compound, space group, system, theory, remark, result
Al2AsGaN2, P1, "neutral arsenic vacancy (site 1 of 2), 24-atom host supercell, chemical potentials taken from the elemental phases", MS-PBEl, doubtful: it includes the strain energy of another functional's geometry, defect formation energy 0.97 eV
Hf4In5Mg, P4/mmm, "(101) surface plane, 12.2 Å thick film", DFT-HSE06, -, E_vac − EF 3.67 eV